Calculated properties

crystal  case  method  remark  result
AlH<sub>3</sub>(N(CH<sub>3</sub>)<sub>3</sub>) on Al/Sc-terminated Al<sub>3</sub>Sc(111) with 3.4 N(CH<sub>3</sub>)<sub>2</sub> nm⁻² preadsorbed  1.16 nm² surface supercell  rev-vdW-DF2  this method missed its lab check on clean surfaces; the layer rearranges into a higher form than its reference, and a lower one may exist; an adsorbed state may be short-lived  adsorption energy ΔE<sub>ads</sub> (exothermic negative) -0.52 eV
CO on β-Si<sub>3</sub>N<sub>4</sub>(0001) (6.0 Si-H/nm², 6.0 NH/nm²)  intact molecule, surface coverage 0.67 nm^-2  ωB97M-V//r2SCAN+rVV10  not checked against measurements  adsorbate binding energy E<sub>b</sub> (more negative = stronger binding) -0.15 eV